First-principles data

The nitrogen–yttrium complex (Nᵢ–Y_Al) in 2H-aluminium nitride (in its lowest form at each charge) was studied in r2SCAN (remark: not checked against measurements), where its charge-state transition level (0/-1) referenced to the VBM equals 2.07 eV, its pressure coefficient of the (0/-1) transition level relative to the valence band maximum equals 4 meV/GPa and its pressure coefficient of EC − ε(0/-1) equals 38 meV/GPa.
Within r2SCAN, the tungsten–scandium complex (W_Hf–Sc_Hf) in hafnium zirconate in Pc, monoclinic (an ordered alloy, in its lowest form at each charge) (remark: not checked against measurements) is found to have a charge-state transition level (0/-1) referenced to the VBM of 2.96 eV, a pressure coefficient of the (0/-1) transition level relative to the valence band maximum of 13 meV/GPa and a pressure coefficient of EC − ε(0/-1) of 0 meV/GPa.